DFT results

Calculations on an O atom (bonded to 1 In, 1 Ga and 2 Zn; 3.07 Å from the defect) at an O vacancy holding two H (charge +2; as one H on metal and a hydroxyl; the missing O was bonded to 2 In and 2 Zn; nearest metals Zn at 1.9 Å, In at 2.2 Å, In at 2.5 Å, Zn at 2.6 Å and Ga at 3.3 Å) in amorphous In-Ga-Zn oxide (In:Ga:Zn = 1:1:2) with r2SCAN (remark: such values missed their lab check; a learned potential made the glass) yield a quadrupole coupling C_Q of ¹⁷O of -2.03 MHz and a field-gradient asymmetry η of 0.63.